DFT results

According to r2SCAN meta-GGA, a Ga atom (bonded to 4 O; 3.19 Å from the defect) at an O vacancy (charge +2; the missing O was bonded to 3 Zn; nearest metals Zn at 1.8 Å, Zn at 1.9 Å, Ga at 3.0 Å, Ga at 3.1 Å and Ga at 3.2 Å) in amorphous ternary oxide containing gallium and zinc in a mole ratio of 1 to 2 (remark: not checked against measurements; a learned potential made the glass; includes a lasting rearrangement of the glass; without the cell's charged background, about 0.2 eV higher per unit of positive charge; with the core hole its sign may differ) has an initial-state Ga 1s core-level binding energy shift relative to the Ga average in the defect-free film of 0.19 eV and an initial-state ΔBE(Ga 1s) vs. the same atom without the defect of -0.04 eV.

At the r2SCAN meta-GGA level, a Ga atom (bonded to 5 O; 2.71 Å from the defect) at interstitial H (charge -1; as a hydroxyl; nearest metals Ga at 2.4 Å, Ga at 2.6 Å, Zn at 2.6 Å, Ga at 2.7 Å and Zn at 2.9 Å) in amorphous ternary oxide containing gallium and zinc in a mole ratio of 5 to 1 (remark: not checked against measurements; a learned potential made the glass; metals trap two of the electrons; includes a lasting rearrangement of the glass; without the cell's charged background, about 0.2 eV higher per unit of positive charge; with the core hole its sign may differ) shows an initial-state Ga 1s core-level binding energy shift relative to the Ga average in the defect-free film of 0.17 eV and an initial-state ΔBE(Ga 1s) vs. the same atom without the defect of 0.29 eV.

At the r2SCAN meta-GGA level, a Ga atom (with a share of the trapped electrons; neighbours O at 1.86, 1.90 and 1.98 Å; nearest metal Ga at 2.48 Å; 3.52 Å from the defect) at interstitial H (charge -1; as a hydroxyl; nearest metals Ga at 2.4 Å, Ga at 2.5 Å, In at 2.6 Å, Ga at 3.0 Å and Ga at 3.1 Å) in amorphous ternary oxide containing indium and gallium in a mole ratio of 1 to 5 (remark: not checked against measurements; a learned potential made the glass; metals trap two of the electrons, and in HSE06 such forms are almost never as stable as charge +1; without the cell's charged background, about 0.2 eV higher per unit of positive charge; with the core hole its sign may differ) shows an initial-state Ga 1s core-level binding energy shift relative to the Ga average in the defect-free film of -0.12 eV and an initial-state ΔBE(Ga 1s) vs. the same atom without the defect of -0.09 eV.

At the r2SCAN meta-GGA level, a Ga atom (bonded to 5 O; 2.47 Å from the defect) at an O vacancy holding two H (charge +2; as one H on metal and a hydroxyl; the missing O was bonded to 1 In and 2 Ga; nearest metals Ga at 1.8 Å, In at 2.2 Å, Ga at 2.5 Å, Ga at 3.4 Å and Ga at 3.8 Å) in amorphous indium gallium zinc oxide with an atomic ratio of In:Ga:Zn = 2:3:1 (remark: not checked against measurements; a learned potential made the glass; without the cell's charged background, about 0.2 eV higher per unit of positive charge; with the core hole its sign may differ) shows an initial-state Ga 1s core-level binding energy shift relative to the Ga average in the defect-free film of 0.13 eV and an initial-state ΔBE(Ga 1s) vs. the same atom without the defect of 0.53 eV.

At the r2SCAN meta-GGA level, a Ga atom (bonded to 5 O; 3.22 Å from the defect) at interstitial H (charge -1; as a hydroxyl; nearest metals Ga at 2.5 Å, Ga at 2.5 Å, Ga at 2.7 Å, Ga at 2.9 Å and Zn at 2.9 Å) in amorphous In-Ga-Zn oxide (In:Ga:Zn = 1:4:1) (remark: not checked against measurements; a learned potential made the glass; metals trap two of the electrons, and in HSE06 such forms are almost never as stable as charge +1; includes a lasting rearrangement of the glass; without the cell's charged background, about 0.2 eV higher per unit of positive charge; with the core hole its sign may differ) shows an initial-state Ga 1s core-level binding energy shift relative to the Ga average in the defect-free film of -0.46 eV and an initial-state ΔBE(Ga 1s) vs. the same atom without the defect of -0.42 eV.

At the r2SCAN meta-GGA level, a Ga atom (with a share of the trapped electrons; neighbours O at 1.88, 1.90 and 1.91 Å; nearest metal In at 2.68 Å; 1.76 Å from the defect) at an O vacancy (charge 0; the missing O was bonded to 1 In, 2 Ga and 1 Zn; nearest metals Ga at 1.8 Å, In at 1.8 Å, Zn at 2.5 Å, Ga at 2.5 Å and Ga at 3.5 Å) in amorphous indium gallium zinc oxide with an atomic ratio of In:Ga:Zn = 3:2:1 (remark: not checked against measurements; a learned potential made the glass; with the core hole its sign may differ) shows an initial-state Ga 1s core-level binding energy shift relative to the Ga average in the defect-free film of 0.33 eV and an initial-state ΔBE(Ga 1s) vs. the same atom without the defect of 0.17 eV.

According to r2SCAN meta-GGA, a Ga atom (bonded to 5 O; to 4 O without the defect; 3.14 Å from the defect) at an O vacancy with one H 3.1 Å away (charge -1; as H on metal; the missing O was bonded to 2 Ga and 1 Zn; the metals nearest to the vacant site are In at 1.8 Å, Zn at 2.1 Å, Ga at 2.7 Å, In at 3.0 Å and Ga at 3.1 Å) in amorphous indium gallium zinc oxide with an atomic ratio of In:Ga:Zn = 1:1:2 (remark: not checked against measurements; a learned potential made the glass; it may ionize in a larger cell; metals trap two of the electrons, and in HSE06 such forms are almost never as stable as charge +1; without the cell's charged background, about 0.2 eV higher per unit of positive charge; with the core hole its sign may differ) has an initial-state Ga 1s core-level binding energy shift relative to the Ga average in the defect-free film of -0.32 eV and an initial-state ΔBE(Ga 1s) vs. the same atom without the defect of -0.61 eV.

According to r2SCAN meta-GGA, a Ga atom (bonded to 5 O; 3.62 Å from the defect) at an O vacancy with one H 2.2 Å away (charge -1; as H on metal; the missing O was bonded to 2 Ga and 1 Zn; the metals nearest to the vacant site are Ga at 1.2 Å, Zn at 1.9 Å, Ga at 2.4 Å, Ga at 2.7 Å and Zn at 3.1 Å) in amorphous ternary oxide containing gallium and zinc in a mole ratio of 2 to 1 (remark: not checked against measurements; a learned potential made the glass; metals trap two of the electrons; without the cell's charged background, about 0.2 eV higher per unit of positive charge; with the core hole its sign may differ) has an initial-state Ga 1s core-level binding energy shift relative to the Ga average in the defect-free film of 0.02 eV and an initial-state ΔBE(Ga 1s) vs. the same atom without the defect of -0.10 eV.